DFT results

Within GGA-PBEsol, the band of the wag of NH2 bonded to Si (one mode per cell) at the reacting site before the step N-H* + SiMe3(NMe2) → N-SiMe3* + HNMe2 on amorphous Si₃N₄ surface carrying 4.3 × 10¹⁴ NH₂/cm² and 4.3 × 10¹⁴ NH/cm² (cell area 1.2 nm²) (remark: such values missed their lab check in r2SCAN+rVV10; one small patch, and a learned potential made the glass; less sure, as it couples to atoms that were held) is found to have a harmonic vibrational frequency of 667 cm⁻¹.
Within HSE06 on r2SCAN geometries, a Zn atom (bonded to 4 O; 3.90 Å from the defect) at interstitial H (charge +1; as a hydroxyl; nearest metals Ga at 2.3 Å, Ga at 2.4 Å, Zn at 2.5 Å, Zn at 2.9 Å and Ga at 3.1 Å) in amorphous In-Ga-Zn oxide (In:Ga:Zn = 1:3:2) (remark: such values missed their lab check; a learned potential made the glass; includes a lasting rearrangement of the glass) is found to have a ⁶⁷Zn C_Q of -6.5 MHz.
The Mg-Mg pair (Mg_Al–Mg_Al) in α-aluminum(III) oxide in R3̄c (most favourable atomic arrangement for each defect charge) was studied in HSEsol (remark: not checked against measurements), where its relaxation volume in charge state 0 equals 9.8 Å3.
A primary knock-on oxygen atom in hafnium(IV) oxide (baddeleyite structure, monoclinic, a < b < c, β = 99°, Hf coordination 3, 192 atoms at 0 K, recoil vector about 3° from [1̄00], angle to nearest bond 59°, passing the Hf atom 3.4 Å ahead at a distance of 1.0 Å, individual MD run with 42.8 eV given to the struck atom) was studied in r²SCAN (remark: not checked against measurements), where its stored energy E_stored of the displacement damage after structural relaxation equals 4.87 eV.
Within harmonic transition-state theory on r2SCAN+rVV10//rev-vdW-DF2, the reaction Ti(N(CH3)2)2Cl2* → Ti(N(CH3)2)Cl2* + N(CH3)2* on Al-terminated Al3Ti(110) precovered with 2.9 N(CH3)2 per nm² (surface cell area 1.4 nm²) (remark: the same calculation in rev-vdW-DF2 missed its lab check on clean surfaces' barriers; the layer rearranges into a higher form than its reference, and a lower one may exist; may include the slab's own magnetism; may be too fast, as any rise to the separated fragments isn't counted) is found to have a decadic logarithm of the forward rate coefficient in s⁻¹ at 200 °C of 0.7, a decadic logarithm of the forward rate coefficient in s⁻¹ at 300 °C of 2.7 and a decadic logarithm of the forward rate coefficient in s⁻¹ at 400 °C of 4.0.
Within ωB97M-V/SMD//B3LYP-D4, the aqueous cleavage of the Si-Si bond of Si(OH)2-Si on an edge of a ten-atom cage cut from silicon and capped with H, as on a (100) face (a cluster model of silicon) by OH⁻ with N(CH3)4⁺ (3 further explicit waters, etchant at 1 mol/L, its parts already together, associative path) (remark: this method missed its lab check; in ωB97M-V/SMD it lies below a neighboring minimum, so is no barrier from that side) is found to have a relative Gibbs energy of TS2 (Si-Si cleavage, 25 °C, separated reactants = 0) of -11.8 kJ/mol.
Within r2SCAN+rVV10 on rev-vdW-DF2 geometries, an ordered monolayer of the phosphonic acid C6H7O3P (R-PO(OH)2 → RPO3* + H2, R = phenyl) on Ta(110) (clean surface) (remark: this kind of calculation missed its lab check) is found to have an optimal packing density among 3.72, 4.35 and 5.21 (lowest energy per molecule) of 3.72 molecules/nm².
Within r²SCAN, W-doped Zn₂SnO₄ (P₄₁₂₂), 6.25% W_Zn, 1.5×10²¹ cm⁻³ (neutral dopant in a periodic supercell, site coordinated by 6 O, undoped r2SCAN lattice parameters, site symmetry 2, without SOC) (remark: not checked against measurements) is found to have an EF relative to the CB edge (undoped host, equal number of excess electrons, jellium countercharge) of 1.388 eV.
Within HSE06 on r2SCAN geometries, a Zn atom (bonded to 4 O; 2.53 Å from the defect) at interstitial H (charge -1; as a hydroxyl; nearest metals Zn at 2.5 Å, Zn at 2.5 Å, Ga at 2.6 Å, Ga at 2.6 Å and Ga at 2.9 Å) in a-In–Ga–Zn–O with cation ratio In:Ga:Zn = 1:2:1 (remark: such values missed their lab check; a learned potential made the glass; metals trap two of the electrons, and in HSE06 such forms are almost never as stable as charge +1; includes a lasting rearrangement of the glass; the sign means little, as η is near 1) is found to have a ⁶⁷Zn C_Q of -20.3 MHz.
Within r²SCAN, a Ga atom (bonded to 4 O; to 5 O without the defect; 2.27 Å from the defect) at an O vacancy (charge +2; the missing O was bonded to 1 In and 3 Ga; nearest metals Ga at 1.8 Å, Ga at 2.3 Å, In at 2.8 Å, Ga at 3.2 Å and Ga at 3.5 Å) in a-InGaO (In:Ga = 1:2) (remark: not checked against measurements; a learned potential made the glass; without the cell's charged background, about 0.2 eV higher per unit of positive charge; with the core hole its sign may differ) is found to have an initial-state contribution to the Ga 1s binding energy shift from the average over Ga atoms in the defect-free film of 0.40 eV and an initial-state contribution to the Ga 1s binding energy shift, referenced to the same atom with no defect present of 0.09 eV.
Within r²SCAN, an In atom (neighbours O at 2.11, 2.13, 2.14, 2.14 and 2.18 Å; nearest metal Zn at 3.14 Å; 4.79 Å from the defect) at an O vacancy holding one H (charge 0; as H on metal; the missing O was bonded to 2 In and 1 Zn; nearest metals In at 2.1 Å, In at 2.2 Å, Zn at 2.8 Å, In at 3.5 Å and Zn at 3.7 Å) in amorphous In-Zn oxide (In:Zn = 2:1) (remark: a learned potential made the glass; it may ionize in a larger cell; this form is never the stable one in HSE06) is found to have a s-orbital spin population in the atom's PAW sphere of 0.003 electrons, a p-projected spin density integrated over the atomic PAW sphere of 0.000 electrons and a local d spin magnetization in the PAW sphere of 0.001 electrons.
amorphous Ta₂O₅ with one added Sn atom (net charge +3, Fermi energy at midgap, cell average over ground-state sites) was studied in r²SCAN (remark: not checked against measurements; a learned potential made the glass; the glass settled further in some cells), where its incorporation energy with respect to bulk Sn equals -0.40 eV and its solution energy relative to a free Sn atom equals -3.53 eV.
The band of the antisymmetric W-O stretch of O bonded to Mo and two W (one mode per cell) at the reacting site after the step MoO2Cl2 → MoO2Cl* + Cl* on bare (110)-oriented W (cell area 1.1 nm²) was studied in r2SCAN+rVV10 (remark: the product may have lower forms), where its average bond length for the stretching mode equals 2.160 Å and its bond-projected interatomic force constant in Cartesian coordinates equals 5.9 eV/Å².
An unsupported (110) film with a thickness of 4.09 nm, made of tungsten silicide in I4/mmm (number of atomic layers: 18, T: 300 K, transport axis: [11̄1̄]) was studied in PBEsol on rescaled r2SCAN geometries (remark: not checked against measurements), where its ballistic-limit G/W equals 12.8 G₀/nm, its ballistic electrical conductance divided by cross-section area equals 0.242 ×10¹⁵ S/m², its ballistic conductance per area normalized to the bulk value equals 1.44 and its CRTA conductivity divided by the bulk value at identical τ equals 0.895.
interstitial H in amorphous In2O3 (in cells of 150 atoms) was studied in r²SCAN (remark: a learned potential made the glass; not checked against measurements; some of its traps are shallow in r2SCAN, and may ionise in a larger cell), where its standard deviation among sites of the energy of the hydroxyl form with two neighbouring trapped electrons minus that of the hydride form in the -1 charge state equals 0.64 eV.
Cu replacing Ta (Cu_Ta) in LiNbO3-type lithium metatantalate was studied in DD-RSH-CAM (remark: a further charge may be stable; a charge may not be stable; this method missed its lab check), where its lowest stable charge state equals -4 e.
A surface Cu atom (bonded to O, and to Cl of the adsorbate; 0.6 Å below the adsorbate-free surface's top heavy atom) beside intact adsorbed SiMe3Cl on bare (111) face of Cu₂O (at a coverage of 0.81/nm²) was studied in r2SCAN ΔSCF on r2SCAN+rVV10 geometries (remark: its lab check passed, but had no case like this; another termination may be more stable; the surface is metastable, as it has a lower form; includes a rearrangement of the slab; at best metastable, as a reacted form is lower; less sure for a transition metal in a compound), where its ΔBE(Cu 2p3/2) vs. the substrate peak equals 0.36 eV, its Cu 2p3/2 BE shift from the substrate line (initial-state part only) equals -0.26 eV and its final-state term of ΔEB(Cu 2p3/2) relative to the substrate peak equals 0.62 eV.
Within ωB97M-V//ωB97X-D3(BJ), the pre-reaction complex of the gas-phase protolysis MoO(CH₃O)Cl₃ + CH₃OH → MoO(CH₃O)₂Cl₂ + HCl (2S+1 = 1) (remark: not checked against measurements) is found to have an enthalpy change from the free reactants at 298 K of -66.5 kJ/mol.
Within HSE06 (partly with r2SCAN force constants) + T-matrix and Boltzmann transport, Rh on In's site in ZnInGaO4 in R3m (ordered model, neutral, 1e20 defects/cm³, averaged over directions) (remark: the same calculation in r2SCAN missed its lab check; the real, disordered material conducts heat much less well; probably a little high, from the phonon mesh) is found to have a drop in κ_lat at T = 300 K of 4.8 % and an increase in thermal resistivity at 300 K of 2.0 m K/kW.
Be_Ga at the As core of the vacancy-type Frank partial in gallium monoarsenide in F4̄3m (b = 1/3⟨111⟩, ξ = ⟨110⟩, SF plane (111), best core geometry from the search, supercell length 16.0 Å per defect along the line) was studied in HSE06 on r2SCAN geometries (remark: the same calculation in r2SCAN missed its lab check in Si; includes the potential of a charged line, which depends on the cell), where its defect–dislocation binding energy for q = -1, positive for attraction equals 0.05 eV.
Within r²SCAN, Si on As's site with added H near the interface of Al2O3 on As-terminated In0.5Ga0.5As(001) (3.8 Å beneath the top (001) surface of In₀.₅Ga₀.₅As, As-terminated, in contact with Al₂O₃, interface 1) (remark: one site in one model; the passivant doesn't stay bonded at the defect; its depth differs with its charge; not checked against measurements) is found to have a binding energy with respect to atomic H (positive = exothermic binding), q = -1 → -1 of 1.19 eV.
polar orthorhombic ZrO₂ (space group 29) with cation-site Al at 12.5% and compensating O vacancies on 3.12% of the O sublattice ((111)-oriented film at +2% biaxial strain, single Zr₂₈Al₄O₆₂ special quasirandom structure) was studied in LDA (remark: not checked against measurements; the polar phase is strongly distorted), where its lattice parameter a equals 5.194 Å, its unit-cell parameter b equals 4.998 Å and its c-axis lattice constant equals 5.057 Å.
An O atom (of a hydroxyl; neighbours Ga at 1.84 Å (which has 4 O), In at 2.15 Å (6 O); H at 0.987 Å; 0.99 Å from the defect) at interstitial H (charge +1; as a hydroxyl; nearest metals Ga at 2.2 Å, Ga at 2.5 Å, In at 2.6 Å, Ga at 2.8 Å and Ga at 3.0 Å) in a-InGaO (In:Ga = 1:5) was studied in LAK on r2SCAN geometries (remark: such values missed their lab check; a learned potential made the glass), where its oxygen-17 quadrupolar coupling C_Q equals 5.88 MHz and its EFG asymmetry parameter η equals 0.85.
2H-WSe2 (P63/mmc) with Cl on 1.56% of the Se sites (5.0×10²⁰ cm⁻³) (bulk layered crystal, periodic array of neutral dopants, at the undoped r2SCAN+rVV10 lattice) was studied in r2SCAN on r2SCAN+rVV10 geometries (remark: the same calculation in HSE06 missed its lab check), where its change in the electron optical mass on including SOC (rigid bands of the undoped host filled with as many electrons) equals 2 %.